Computed values

Within PBEsol, YAgSnTe3 [P21/m] is found to have a bulk modulus B0 of 44 GPa.
Si3Ge2Sn [I-4m2] was studied in GFN1-xTB (tight binding), where its bulk modulus B0 equals 78 GPa.
Ga7BAs4Sb4 [Amm2] was studied in PBEsol, where its bulk modulus B0 equals 63 GPa.
La2Ni2Zn [C2/m] was studied in r2SCAN, where its bulk modulus B0 equals 74 GPa.